Calculated properties

Task: estimate the HSE06 hybrid DFT result for an O-for-P substitution neighboring a vacancy on the Ga sublattice in zinc-blende GaP (charge 0, spin 1, about C3v symmetry, nucleus: P with 4 Ga at 2.36 to 2.37 Å, 3.91 Å from the atom with the most spin, mean of 3 alike) (remark: the isotropic part lacks core polarization).
Answer: principal ³¹P hyperfine value (smallest in size) 4.19 MHz, principal ³¹P hyperfine value (middle in size) 4.43 MHz and principal ³¹P hyperfine value (largest in size) 23.5 MHz